Computed values

According to HSE06, MgZnPb4Sn4Te10 in Pm (remark: doubtful: it includes the strain energy of another functional's geometry) has a mixing energy relative to MgPb2Sn2Te5 and ZnPb2Sn2Te5 in the R3m structure of 21.16 meV per atom.